Crystal	Space group	Functional	Result
Ba-Ca-Pd compound BaCa2Pd	Cmcm, orthorhombic	r2SCAN	elastic constant (C11) 40.4 GPa; elastic constant (C12) 17.2 GPa; elastic constant (C13) 18.5 GPa; elastic constant (C22) 24.8 GPa; elastic constant (C23) 12.4 GPa; elastic constant (C33) 30.1 GPa
AgS2O7	P-1, triclinic	r2SCAN	elastic constant (C24) 5.7 GPa; elastic constant (C25) 2.6 GPa; elastic constant (C26) -5.0 GPa; elastic constant (C34) 6.1 GPa; elastic constant (C35) -3.1 GPa; elastic constant (C36) -8.0 GPa